DFT results

formula & space group & functional & E$_{form}$ [eV atom⁻¹] \\
\hline
Rb2U2HfTe6 & C2/m & r²SCAN+rVV10 & -1.14 \\
Rb$_2$TlPuSe$_4$ & #10 & r²SCAN+rVV10 & -1.25 \\
CsK$_2$AcI$_6$ & #146 & r²SCAN+rVV10 & -1.72 \\
Mg$_5$Rh$_6$Bi & #65 & r2SCAN & -0.49 \\
MnGa$_2$MoO$_6$ & #15 & r²SCAN+U & -2.08 \\
CaLaPtZn & #38 & r2SCAN & -0.77 \\
Sc6NiRh & I4/mmm & r2SCAN & -0.34 \\
Cu$_7$Al$_3$ & #12 & r2SCAN & -0.20 \\
NbNi2Te2Se & P21/m & r²SCAN+rVV10 & -0.47 \\
K$_2$Cd$_2$SnTe$_4$ & #12 & r²SCAN+rVV10 & -0.73 \\
Sr$_2$MgCu$_2$ & #127 & r2SCAN & -0.01 \\
Ti4CP2 & Pbam & r2SCAN & -1.15 \\